Calculated properties

formula  symmetry  system  functional  remark  result
orthorhombic Sc14HfTi  Amm2  neutral interstitial carbon (C_i), 32-atom cell  DFT-r2SCAN  -  density of states within about 0.4 eV of the Fermi energy 1.500 states/eV per atom
hexagonal scandium monotelluride  P6_3/mmc  gold substitutional on scandium (Au_Sc), 1 in 16  optB88-vdW  -  density of states within about 0.4 eV of the Fermi energy 0.698 states/eV per atom
orthorhombic Zr3Ti3Au2  Pmm2  neutral zirconium-on-gold antisite (Zr_Au) (site 1 of 2), 32-atom cell  DFT-PBEsol  -  density of states within about 0.4 eV of the Fermi energy 1.159 states/eV per atom
trigonal SrCaAu2Sn2  P-3m1  barium substitutional on strontium (Ba_Sr), 1 in 6  vdW-DF2  doubtful  density of states within about 0.4 eV of the Fermi energy 0.405 states/eV per atom
D019 MoCo3  P63/mmc  -  WC  -  density of states within about 0.4 eV of the Fermi energy 0.904 states/eV per atom; spin polarisation in the vicinity of the Fermi level -0.97 %; highest spin moment of any atom 0.322 Bohr magnetons
tetragonal ScHfSb  P4/nmm  -  r²SCAN+SOC  -  density of states within about 0.4 eV of the Fermi energy 0.747 states/eV per atom
tetragonal MgY4Ga3  P4/mmm  neutral gallium vacancy (V_Ga) (site 2 of 3), 32-atom cell  DFT-r2SCAN  -  density of states within about 0.4 eV of the Fermi energy 0.634 states/eV per atom
hexagonal Ti2Ir2SiGe  P-6m2  -  DFT-PBEsol  -  density of states within about 0.4 eV of the Fermi energy 0.653 states/eV per atom; G_Hill 89.92 GPa; E_Hill 237.3 GPa; elastic stiffness constant C11 405.5 GPa; elastic stiffness constant C12 243.2 GPa; elastic stiffness constant C13 84.29 GPa
tetragonal BaSr2Mg  P4mm  -  DFT (LDA)  -  density of states within about 0.4 eV of the Fermi energy 1.070 states/eV per atom
orthorhombic Ti2Co3Al  Cmmm  tantalum substitutional on titanium (Ta_Ti), 1 in 8  DFT-PBEsol  -  density of states within about 0.4 eV of the Fermi energy 0.821 states/eV per atom; spin polarisation in the vicinity of the Fermi level 15.85 %; M_tot per cell 7.8 Bohr magnetons; highest spin moment of any atom 0.766 Bohr magnetons
WS2  Pmn21  -  HSE06+D3(BJ)  -  density of states within about 0.4 eV of the Fermi energy 0.201 states/eV per atom
BaCaRu2O6  Pmn21  -  DFT-PBEsol  doubtful: a missing or small moment may come from starting with too little spin, or none  density of states within about 0.4 eV of the Fermi energy 0.812 states/eV per atom; ΔE_mix vs. Pnma CaRuO3 and Pnma BaRuO3 46.56 meV per atom
SmRh2  Fd-3m  -  DFT (LDA)  -  density of states within about 0.4 eV of the Fermi energy 3.121 states/eV per atom; spin polarisation in the vicinity of the Fermi level 78.50 %; highest spin moment of any atom 5.924 Bohr magnetons
orthorhombic HfZr3InBi  Amm2  -  DFT-PBEsol  -  density of states within about 0.4 eV of the Fermi energy 0.875 states/eV per atom; ΔE_mix vs. Cmmm Hf4InBi and Cmmm Zr4InBi 1.730 meV per atom
tetragonal Au4Cu3  I4/mmm  -  r²SCAN+SOC  -  density of states within about 0.4 eV of the Fermi energy 0.292 states/eV per atom
Ta3NbCr4B8  Cm  -  DFT-r2SCAN  -  density of states within about 0.4 eV of the Fermi energy 0.476 states/eV per atom; ΔE_mix vs. Amm2 NbCrB2 and Amm2 TaCrB2 -0.359 meV per atom
CaAu  Cmcm  -  DFT-HSE06  -  density of states within about 0.4 eV of the Fermi energy 0.423 states/eV per atom
Ti3NSe  Cmcm  S substituting for Se, 1 in 6  DFT (LDA)  -  density of states within about 0.4 eV of the Fermi energy 0.634 states/eV per atom
hexagonal Ti6TaSiC4  P-6m2  niobium substitutional on tantalum (Nb_Ta), 1 in 4  DFT-r2SCAN  -  density of states within about 0.4 eV of the Fermi energy 0.440 states/eV per atom
monoclinic LaRhSi2  C2/c  barium substitutional on lanthanum (Ba_La), 1 in 8  DFT-r2SCAN  -  density of states within about 0.4 eV of the Fermi energy 0.512 states/eV per atom
orthorhombic Lu2Pt(010) surface  Pnma  4.6 Å film  DFT-r2SCAN  -  density of states within about 0.4 eV of the Fermi energy 0.554 states/eV per atom
trigonal PdAu3Ag5Sn3  P3m1  copper substitutional on palladium (Cu_Pd), 1 in 4  DFT-r2SCAN  -  density of states within about 0.4 eV of the Fermi energy 0.323 states/eV per atom
trigonal Au5Cu3Sn8  P-3m1  silicon substitutional on tin (Si_Sn) (site 4 of 4), 1 in 24  DFT-r2SCAN  -  density of states within about 0.4 eV of the Fermi energy 0.335 states/eV per atom
tetragonal ZrRhAl5  P4/mmm  -  DFT-HSE06  -  density of states within about 0.4 eV of the Fermi energy 0.245 states/eV per atom